Simulation summary

| compound | symmetry | case | functional | remark | result |
|---|---|---|---|---|---|
| monoclinic InGaSc₂O₆ | Cm | - | GGA-PBE | - | hole conductivity effective mass (directional harmonic mean) 4.211 m0 |
| monoclinic Mg₂Cd₂TeSe₃ | C2 | - | GGA-PBEsol | - | hole conductivity effective mass (directional harmonic mean) 0.315 m0; ΔH_mix relative to MgCdTe₂ (I4̄2d) and MgCdSe₂ (I4̄2d) 7.804 meV/atom |
| Pb3Bi2Sb4Te12 | - | sheet | LAK | doubtful | hole conductivity effective mass (directional harmonic mean) 0.368 m0 |
| Ge3Si3P4As2 | Cm | - | LDA | - | hole conductivity effective mass (directional harmonic mean) 0.303 m0 |
| MnBi2Se2Te2 | R-3m | - | LDA (VWN) | doubtful: the gap is so narrow that the bands may be inverted | hole conductivity effective mass (directional harmonic mean) 0.222 m0 |
| monoclinic WMoO₄ | Cm | 2D sheet, 1 layer | GGA-PBE | - | hole conductivity effective mass (directional harmonic mean) 0.778 m0 |
| monoclinic WMoS₂Se₂ | Cm | 2D sheet, 2 layers | r²SCAN+D3(BJ) | - | hole conductivity effective mass (directional harmonic mean) 1.206 m0 |
| tetragonal Zr₂PbSiO₈ | I4̄m2 | - | GGA-PBE | doubtful | hole conductivity effective mass (directional harmonic mean) 3.590 m0 |